DFT results

[DFT (LDA)] Sc2GeSiO7 in Cm: calculated energy gap = 4.26 eV